DFT results

Crystal	Symmetry	Case	Theory	Remark	Result
AlInLa	P31m	V_In⁰ center, 27-site supercell	DFT-PBEsol	-	density of states within about 0.4 eV of the Fermi energy 0.684 states/eV per atom
Au6Ag2Zn3	C2/m	(100) surface, 4.6 Å film	DFT-r2SCAN	-	γ_surf 0.98 J m-2
AuAg	Pmma	(001) surface, 10.0 Å film	DFT-r2SCAN	-	work function φ 4.93 eV
LaSrGe4	I-4m2	Sr_La⁰ center, 30-atom host supercell, chemical potentials taken from the elemental phases	MS-PBEl	doubtful: it includes the strain energy of another functional's geometry	E_f 0.75 eV
FeCo4Ni8	C2/m	-	AM05	-	calculated bandgap energy 0.00 eV
americium oxybromide	-	Y_Am center in a sheet, Y doping level: 25%	DFT-r2SCAN	-	total spin moment per cell 18 μ_B; largest local magnetic moment (spin contribution) 6.005 μ_B
Y2La2Ge2O	I4/mmm	(100) slab, 6.8 Å slab	DFT-PBEsol	-	work function φ 3.13 eV
HfAs	Cmcm	(001) slab, 17.5 Å slab	DFT-HSE06	doubtful: it includes the strain energy of another functional's geometry	γ_surf 1.84 J m-2